MGGAC predicts that CoGe<sub>2</sub>HfY (No. 119) has a net spin moment of 0.29 μB per atom. GGA-PBEsol predicts that AlCo<sub>5</sub> (No. 123) has a net spin moment of 1.15 μB per atom.